According to PBEsol on r2SCAN geometries, dissolved K in HfN (Fm-3m) (rich limits set by the pure elements or spontaneous vacancies, ignoring other compounds) (remark: the same calculation in r2SCAN missed its lab check) has an equilibrium activation energy Q for diffusion via Hf vacancies in the Hf-rich limit, measured from its lowest-energy site of 6.40 eV and an equilibrium activation energy Q for diffusion via Hf vacancies in the N-rich limit, measured from its lowest-energy site of 4.50 eV.
At the optB86b-vdW on r2SCAN geometries level, Y impurity in hafnium diboride (HfB2) (No. 191) (Δμi ≤ 0 and vacancy E_f ≥ 0 as the only bounds on the rich limits, no limits from other compounds) (remark: the same calculation in r2SCAN missed its lab check; may not be converged with the cell's size; this route is in doubt) shows an equilibrium activation energy Q for diffusion via Hf vacancies in the Hf-rich limit, measured from its lowest-energy site of 11.34 eV and an equilibrium activation energy Q for diffusion via Hf vacancies in the B-rich limit, measured from its lowest-energy site of 8.21 eV.
At the r2SCAN level, Na impurity in hafnium(IV) carbide (HfC) (No. 225) (Δμi ≤ 0 and vacancy E_f ≥ 0 as the only bounds on the rich limits, no limits from other compounds) (remark: this method missed its lab check; this route is in doubt) shows an equilibrium activation energy Q for diffusion via Hf vacancies in the Hf-rich limit, measured from its lowest-energy site of 11.08 eV and an equilibrium activation energy Q for diffusion via Hf vacancies in the C-rich limit, measured from its lowest-energy site of 9.64 eV.